Calculated properties

* NaGdSe₂ in R3̄m, (0001) plane strained biaxially by -0.8%: r2SCAN (remark: without LO-TO splitting) ω_max(Γ) 189 cm-1
* TiNb4 in Fmmm: PBEsol atomic volume 17 A^3/atom
* ZrMo3C4 in I4/mmm: PBEsol K0 324 GPa
* Ga₃AlP₄ in P4̄m2, +1.5% biaxial strain in (001), no Poisson relaxation: HSE06 calculated direct gap Eg,dir 2.248 eV
* HfRuRhGa in F4̄3m, +4.5% biaxial strain in (001), no Poisson relaxation: SCAN density of states within about 0.2 eV of the Fermi energy 0.123 states/eV per atom, strain-induced change in total energy 87.74 meV per atom, average in-plane stress (tensile positive) 19.05 GPa
* La₂Cu₂SbP in P6̄m2: PET-OMat-S (machine-learned potential) lowest q = 0 optical phonon frequency ν_opt (minus sign if imaginary) 29.72 cm-1
* Ru₃TiAl₂ in P3̄m1: LDA K0 238 GPa
* NaAgPtBr6 in P312: PBEsol atomic volume 29 A^3/atom
* InGa3NP2As in Pmm2, +3% biaxial strain in the (001) plane, other dimensions held: MACE-MPA-0 (machine-learned potential) lowest q = 0 optical phonon frequency ν_opt (minus sign if imaginary) 72.13 cm-1
* Li₄SrAs₂ in R3̄m: PBEsol electron effective mass m* 0.38 m_0
* ZnCuSi in F4̄3m, in the AuCuSi lattice: r2SCAN avg. NN distance rNN 2.487 Å, avg. NN distance at the Zn site (4 neighbors) 2.487 Å
* Mo2RuCu in Cmmm: r2SCAN enthalpy of formation 0.2 eV atom⁻¹
* ScMo₅ in C2/m, (001) plane strained biaxially by +0.75%: r2SCAN calculated bandgap 0.0 eV
* As₄Se₃Te₃ in Cm, in the Sb₄Se₃Te₃ lattice: rVV10 calculated bandgap 0.0 eV; vs measured: unstrained As2Se1.5Te1.5 (alloy, amorphous): optical gap 0.94 eV (optical absorption edge)
* Sr₂CaMgZn₂N₄ in Amm2: PBEsol enthalpy of formation -0.5 eV atom⁻¹
* MgFeO₂ in P4/mmm: r2SCAN+rVV10 (remark: doubtful: the run may have ended in a false, metastable or unconverged electronic or spin state) net magnetization 1.0 μB per atom